bare amorphous InGaZnO4, surface Zn atom (bonded to 3 O, and to C and Zn of the adsorbate; 1.4 Å below the adsorbate-free surface's top heavy atom) beside intact adsorbed ZnEt2, coverage 0.86 per nm²
functional: PBEsol ΔSCF on r2SCAN+rVV10 geometries
remark: its lab check passed, but had no case like this; one small patch, and a learned potential made the glass; its calibration, in a metal, may not carry over; at best metastable, as a reacted form is lower
E_B(Zn 2p3/2) (adsorbate-free surface E_vac = 0, calibrated to one experimental line): 1027.25 eV

silicon (Si), Au–Sb defect pair (Au_Si–Sb_Si), net spin 2 μB at charge 0 and 1 μB at charge -1
functional: HISS
remark: the spin is unsure; such values missed their lab check
vertical transition energy for radiative electron capture, initial charge state 0: 0.30 eV
optical ionization energy (vertical) for electron detrapping from charge -1: 0.64 eV
vertical luminescence energy for valence-band hole capture, initial defect charge -1: 0.78 eV
vertical absorption energy for exciting a valence band electron to the defect at charge 0: 1.12 eV

bare Nb(110) surface, surface Nb atom (bonded to 14 Nb; 2.2 Å below the surface's top heavy atom; one of 16 alike)
functional: r2SCAN+rVV10
minimum Nb–Nb bond length: 2.78 Å
largest bonded Nb–Nb distance: 3.30 Å

beta-silicon nitride, Se atom occupying a N lattice site (Se_N), on the N site with 3 Si neighbours at a mean 1.73 Å, net spin 0 μB at charge +1 and 1 μB at charge 0, in a metastable form at charge +1
functional: HSE06
remark: one charge is never the lowest (negative U)
mass-weighted displacement ΔQ between charge states +1 and 0: 5.08 amu^½ Å
largest single-atom relaxation between charge states +1 and 0: 0.80 Å

interstitial O in amorphous In-Ga-Zn oxide (In:Ga:Zn = 1:1:2), at a site where it rests at charge 0 as a peroxide ion, with O bonded to Ga at 1.89 Å, Ga at 1.97 Å, and O bonded to Zn at 2.10 Å, In at 2.14 Å
functional: HSE06
remark: a learned potential made the glass; not checked against measurements, and a related check on crystals missed; a single hole may be bound too weakly; one site in one model; includes a lasting rearrangement of the glass
(-1/-2) defect level below the bottom of the conduction band: 1.44 eV
(-1/-2) defect level above the top of the valence band: 1.13 eV

Mo⁺ production in the gas phase through e⁻ + MoBr → Mo⁺ + Br + 2e⁻
functional: ωB97M-V//ωB97X-D3(BJ)
remark: not checked against measurements; includes a large, rough spin-orbit shift
thermodynamic energy threshold E_thr at 0 K: 10.12 eV

the gas-phase reaction ZnMe(OEt) → Zn(OEt) + Me
functional: CCSD(T)//PBE0-D3(BJ)
remark: the same calculation in ωB97M-V missed its lab check
reaction enthalpy for bond cleavage at 298 K: 325.5 kJ mol⁻¹

inverse perovskite La₃InN, r2SCAN structure
functional: r2SCAN + Boltzmann transport with a constant mean free path
remark: not checked against measurements; without dispersion, so weakly bound layers or chains may lie too far apart
transverse orbital magnetoresistance Δρ/ρ at Bλ = 100 T nm (averaged over three axes): 1.3 %
transverse orbital magnetoresistance Δρ/ρ at Bλ = 1000 T nm (averaged over three axes): 23 %
orbital Δρ_∥/ρ_0 averaged over three axes at Bℓ = 100 T·nm: 0.40 %
orbital Δρ_∥/ρ_0 averaged over three axes at Bℓ = 1000 T·nm: 3.6 %

4H-silicon carbide, Mg atom occupying a Si lattice site (Mg_Si), 4H polytype, charge 0, spin 1, on the quasi-cubic site of Si, about Cs symmetry, nucleus: C with 4 Si at 1.88 to 1.90 Å, 2.89 Å from the atom with the most spin, mean of 2 alike
functional: HSE06
carbon-13 contact hyperfine coupling: 7.22 MHz
¹³C anisotropic hyperfine parameter b (A∥ = a + 2b): 3.20 MHz
local spin population from Voronoi analysis: 0.057 electrons
net s-electron spin within the atom's projector augmented-wave sphere: 0.003 electrons
local p-channel spin population (PAW-sphere projection): 0.034 electrons

freestanding (110)-oriented HfO₂ thin film 8 cation layers thick, cut from the ferroelectric orthorhombic Pca2_1 phase, polar axis c, with 4 H2O taken up on each face per 36 Å² cell
functional: r2SCAN+rVV10
remark: this method missed its lab check
surface energy per unit area (mean of both faces, relative to the crystal and free H2O at 0 K): -0.68 J/m^2
adsorption energy per H₂O relative to the bare film (negative if favorable): -1.569 eV

layered hexagonal polymorph of Al₀.₇₅Sc₀.₂₅N (kept unbuckled) containing 4.17% magnesium in its cation sublattice and 4.17% oxygen in its anion sublattice, stress-free, one quasi-random Al34Sc12Mg2N46O2 cell
functional: PBEsol
remark: not checked against measurements
lattice parameter a: 3.405 Å
lattice constant c: 4.259 Å

gas-phase dissociative ionization e⁻ + SiMe3Cl → SiMe2Cl + CH3⁺ + 2 e⁻
functional: r2SCAN-D4//ωB97X-D3(BJ)
remark: not checked against measurements
thermodynamic energy threshold E_thr at 0 K: 13.79 eV

cubic ruthenium aluminide (RuAl) in Pm3̄m, no. 221, Mo substituting for Al at the (112) antiphase boundary, with a shift of 1/2[11-1], after sliding sideways from the ideal structure
functional: RPBE on r2SCAN geometries
remark: not checked against measurements; may be too low, as whole planes slid
segregation energy at the site closest to the fault plane (negative = bound): 0.084 eV

an isolated pair of neutral C and Cd atoms, lowest electronic state found, relative to the separate atoms
functional: scalar-relativistic Hartree-Fock
remark: not checked against measurements
potential energy of interaction with the atoms 0.15 Å apart: 9491.0 eV
potential energy of interaction with the atoms 0.2 Å apart: 5582.6 eV
potential energy of interaction with the atoms 0.25 Å apart: 3502.8 eV
potential energy of interaction with the atoms 0.3 Å apart: 2293.9 eV
potential energy of interaction with the atoms 0.35 Å apart: 1568.8 eV
potential energy of interaction with the atoms 0.4 Å apart: 1118.3 eV

magnesia (MgO), vacancy-assisted diffusion of substitutional Ti on Mg sites, path: the lowest for long-range travel, charge 0
functional: r2SCAN
remark: not checked against measurements
lowest eigenvalue of the saddle-point elastic dipole tensor relative to the orientation-averaged ground state (positive for lattice expansion): 1.6 eV
middle eigenvalue of ΔP = P_saddle − ⟨P_ground state⟩, with ⟨ ⟩ the average over orientations (positive for lattice expansion): 5.8 eV
highest principal value of the activation elastic dipole tensor (saddle point minus orientation-averaged ground state, positive for expansion): 18.2 eV

a-In-Ga-Zn-O (In:Ga:Zn = 2:1:1) containing an O_i defect, Fermi level at the conduction band minimum, against ½O2
functional: HSE06
remark: a learned potential made the glass; not checked against measurements, and a related check on crystals missed
standard deviation of the formation energy over sites, charge state 0: 0.17 eV
standard deviation of the formation energy over sites, charge state -2: 0.38 eV

individual Li atom on a free-standing 1H-WS₂ membrane with a hole of one W atom and the six S atoms bonded to it
functional: r2SCAN+rVV10
remark: this method missed its lab check; the empty opening is metastable
depth of the deepest binding site below the free-atom energy (positive if bound): 3.65 eV
transition-state energy relative to the isolated atom, for passage through the sheet: -3.64 eV
lowest-energy-site energy with respect to bulk lithium: -2.03 eV
energy relative to bulk Li at the transition state for passing through: -2.02 eV
energy at the most stable site relative to an adatom on the pristine sheet: -2.20 eV
relative energy of the pass-through transition state (zero: adatom on pristine sheet): -2.19 eV

N in place of one Al atom 4.4 Å below the Al/Ir-terminated IrAl(110) surface, N relaxes off the site
functional: rev-vdW-DF2
remark: this method missed its lab check on pure metals
E_form(N_Al) with respect to NH₃(g) − 3/2 H₂(g) and solid Al: 5.96 eV

aqueous Si–N cleavage of the Si(NH₂)₂(OH)-N(SiH₃)₂ cluster model of SiN_x with water as the reactant and H₃PO₄ as the promoter, 3 further explicit waters, etchant at 1 mol/L, associative path
functional: r2SCAN-D4/SMD//B3LYP-D4
remark: this method missed its lab check
G_rel of the 3rd intermediate (adduct, T = 25 °C, zero at isolated reactants): -51.4 kJ mol⁻¹
G(INT4, adduct) − G(separated reactants) at 25 °C: -58.6 kJ mol⁻¹
Gibbs free energy of the fifth transition state (Si–O bond cleavage) relative to the separated reactants at 25 °C: -23.2 kJ mol⁻¹
free-energy difference at 25 °C (fifth intermediate, an adduct, minus separated reactants): -56.3 kJ mol⁻¹
Gibbs energy of the sixth transition state relative to the separated reactants (Si-O forms, 25 °C): -18.2 kJ/mol
ΔG(INT6) vs. separated reactants (adduct, 25 °C): -29.7 kJ mol⁻¹

HCl on C-type (bixbyite) Y₂O₃(111) after fluorination to 3.1 bridging F per square nanometre, coverage 0.52 per nm², intact
functional: RPBE-D3//r2SCAN+rVV10
remark: not checked against measurements; at best metastable, as a reacted form is lower in r2SCAN+rVV10
E_ad (negative values indicate attraction to the surface): -0.28 eV

Cu surface vacancy at the fcc Cu (100) surface, in a larger cell of 175 sites, ideal cut
functional: r2SCAN
remark: not checked against measurements
E_f (relative to bulk): 0.54 eV

amorphous indium gallium oxide with an atomic In:Ga ratio of 1:1, O atom (neighbours In at 2.08 Å (which has 5 O), In at 2.14 Å (6 O), In at 2.18 Å (6 O)), defect-free, quenched sample 1, 1 eV broadening, energy scale calibrated to ZnO's measured peak
functional: r2SCAN with a full core hole
remark: such values missed their lab check; a learned potential made the glass
photon energy at which the O K-edge absorption cross section first reaches 0.25 Mb: 530.98 eV
spectral centroid E_c of the oxygen K-edge absorption in the range 528 to 548 eV: 538.25 eV
O K-edge NEXAFS peak position (1st of 3): 532.4 eV
hν at the 2nd of 3 O K-edge absorption maxima: 536.0 eV
energy of the 3rd of 3 peaks in the O K-edge XAS spectrum: 538.7 eV

calcium–niobium neutral-atom pair in isolation, lowest electronic state found, positive if the Nb end is positive
functional: scalar-relativistic r2SCAN
net electric dipole at a pair distance of 0.25 Å: 2.60 D
net electric dipole at a pair distance of 0.3 Å: 1.13 D
net electric dipole at a pair distance of 0.35 Å: 1.92 D
net electric dipole at a pair distance of 0.4 Å: -2.05 D
net electric dipole at a pair distance of 0.45 Å: -2.76 D
net electric dipole at a pair distance of 0.5 Å: 1.22 D

cyclo-CCH₂CH₂CCHCH₂CH₂CH adsorption structure on Ir(211)
functional: RPBE//rev-vdW-DF2
remark: the same calculation in rev-vdW-DF2 missed its lab check
formation energy with CH₄(g) and H₂(g) as reference states: 8.54 eV